{"compound": "SiGe", "space_group": "P-6m2", "system": "-1.5% biaxial strain in the (10-10) plane", "method": "TASK", "hole mass (harmonic mean over directions) [m_e]": 0.203}
{"compound": "BaAg2HfTeS2Se", "space_group": "P1", "method": "LDA", "remark": "doubtful: it includes the strain energy of another functional's geometry", "energy of formation [eV per atom]": -1.05}